Computed values

MACE-MPA-0 (machine-learned potential) run on Ni2Co5Fe7 (P2/m) finished: min. optical phonon freq. at Γ (imag. as negative) = 85.02 cm^-1